DFT results

Task: estimate the BEEF-vdW result for Gd$_{2}$AgZn (P4/mmm, No. 123).
Answer: density of states within about 0.2 eV of the Fermi level 0.927 states/eV per atom, mean Fermi velocity 2.638 10⁵ m/s, spin polarisation near the Fermi level -3.79 % and largest spin moment on one atom 6.869 μB

Q: What does r²SCAN give for the MgMnAu$_{2}$(110) surface (Fm$\bar{3}$m, No. 225) (6.8 Å slab)?
A: The density of states within about 0.2 eV of the Fermi level is 0.419 states/eV per atom and the largest spin moment on one atom is 4.471 μB.